Simulation summary

When interstitial Cd in Ca4Pd3Cu in Pmm2 is calculated with r2SCAN meta-GGA, the Δμ_tot of the cell upon incorporation of a single Cd atom is 0.00 Bohr magnetons.

We ran r²SCAN+rVV10 on the Cd interstitial in Hg₃BeSe₄ in I-42m and found that its Δμ_tot of the cell upon incorporation of a single Cd atom is 0.00 Bohr magnetons.

We ran r2SCAN meta-GGA on the Cd interstitial in ScWN₃ in R3c and found that its Δμ_tot of the cell upon incorporation of a single Cd atom is 0.00 Bohr magnetons.